Task: estimate the r²SCAN result for cubic Bi2O3 (I-43m, cubic).
Answer: crystallographic density D_x 8.91 g/cm³, energy relative to the most stable decomposition products 277 meV per atom and cohesive energy E_c 3.62 eV per atom
Measurements on Bi2O3 (P21/c) find a cohesive energy of 1735.6 kJ/mol, or 3.5977 eV per atom (298 K, standard enthalpy of atomisation). Measurements on Bi2O3 (α, P21/c) find a density of 9.2 g/cm³ (directly measured density).

Q: What does rev-vdW-DF2 give for trigonal Ba9Bi4C6H6Te4I5F17 (P3, trigonal)?
A: The crystallographic density D_x is 5.38 g/cm³ and the energy relative to the most stable decomposition products is 26 meV per atom.

Q: What does r2SCAN+rVV10 give for CsRbCdSiSe4 (C2/c)?
A: The crystallographic density D_x is 4.38 g/cm³, the energy relative to the most stable decomposition products is 0 meV per atom and the cohesive energy E_c is 3.38 eV per atom.

Task: estimate the r²SCAN result for orthorhombic Tb2GeH3 (Cmcm, orthorhombic).
Answer: crystallographic density D_x 7.85 g/cm³, energy relative to the most stable decomposition products 12 meV per atom and DOS at the Fermi level 0.22 per eV per atom

Q: What does r²SCAN give for rhombohedral Cu2GaO4 (R-3m, rhombohedral)?
A: The crystallographic density D_x is 6.00 g/cm³, the energy relative to the most stable decomposition products is 151 meV per atom, the cohesive energy E_c is 4.18 eV per atom and the DOS at the Fermi level is 0.32 per eV per atom.

Q: What does r²SCAN give for cubic TaWRe2 (Fm-3m, cubic)?
A: The crystallographic density D_x is 19.45 g/cm³, the energy relative to the most stable decomposition products is 46 meV per atom, the cohesive energy E_c is 7.97 eV per atom and the DOS at the Fermi level is 0.52 per eV per atom.

Q: What does r2SCAN+rVV10 give for hexagonal TlSbO3 (P6_322, hexagonal)?
A: The crystallographic density D_x is 7.22 g/cm³, the energy relative to the most stable decomposition products is -82 meV per atom and the cohesive energy E_c is 4.17 eV per atom.

Q: What does r²SCAN give for tetragonal In2GaAlP4 (I-42m, tetragonal)?
A: The crystallographic density D_x is 4.08 g/cm³, the energy relative to the most stable decomposition products is 22 meV per atom and the cohesive energy E_c is 3.58 eV per atom.

Q: What does r²SCAN give for monoclinic Pd8AuGe2 (C2/m, monoclinic)?
A: The crystallographic density D_x is 11.78 g/cm³, the energy relative to the most stable decomposition products is 24 meV per atom, the cohesive energy E_c is 4.32 eV per atom and the DOS at the Fermi level is 0.36 per eV per atom.

Q: What does r2SCAN+rVV10 give for rhombohedral CoMoTe4 (R3m, rhombohedral)?
A: The crystallographic density D_x is 7.58 g/cm³, the energy relative to the most stable decomposition products is 41 meV per atom, the cohesive energy E_c is 3.71 eV per atom and the DOS at the Fermi level is 0.26 per eV per atom.

Task: estimate the r2SCAN+rVV10 result for orthorhombic Bi4Se3S3 (Pmc2_1, orthorhombic).
Answer: crystallographic density D_x 7.30 g/cm³, energy relative to the most stable decomposition products 11 meV per atom and cohesive energy E_c 3.19 eV per atom

Task: estimate the r2SCAN+rVV10 result for cubic SbI4 (P-43m, cubic).
Answer: crystallographic density D_x 4.88 g/cm³, energy relative to the most stable decomposition products 152 meV per atom, cohesive energy E_c 1.86 eV per atom and DOS at the Fermi level 0.42 per eV per atom

Task: estimate the r2SCAN+rVV10 result for orthorhombic CuAlTeSe (I2_12_12_1, orthorhombic).
Answer: crystallographic density D_x 5.13 g/cm³, energy relative to the most stable decomposition products 25 meV per atom and cohesive energy E_c 3.80 eV per atom

Task: estimate the r2SCAN+U result for orthorhombic PtTiO4 (Cmmm, orthorhombic).
Answer: crystallographic density D_x 7.95 g/cm³ and energy relative to the most stable decomposition products 12 meV per atom

Task: estimate the r²SCAN result for LaNiP (P63/mmc).
Answer: crystallographic density D_x 6.61 g/cm³, energy relative to the most stable decomposition products -56 meV per atom, cohesive energy E_c 5.27 eV per atom and DOS at the Fermi level 0.39 per eV per atom

Q: What does r²SCAN give for orthorhombic MgTiRuS4 (Imma, orthorhombic)?
A: The crystallographic density D_x is 3.82 g/cm³, the energy relative to the most stable decomposition products is 130 meV per atom, the cohesive energy E_c is 4.66 eV per atom and the DOS at the Fermi level is 0.25 per eV per atom.